First-principles data

When a Ga atom (neighbours O at 1.86, 1.89, 1.92, 1.97 and 2.05 Å; nearest metal Ga at 2.75 Å; 4.2 Å from the defect) at interstitial H (charge 0; as H on metal; nearest metals Zn at 1.6 Å, Ga at 3.5 Å, Ga at 4.1 Å, Ga at 4.2 Å and In at 4.4 Å) in low-density amorphous InGaZnO$_{4}$ (4.75 g/cm³) is calculated with r2SCAN (remark: a learned potential made the glass; this form is never the stable one in HSE06), the atomic s spin population ρ$_{s}$ in the PAW sphere is -0.002 electrons, the p-electron spin moment of the atom within its PAW sphere is -0.001 electrons and the d-orbital spin population in the atom's PAW sphere is 0.000 electrons.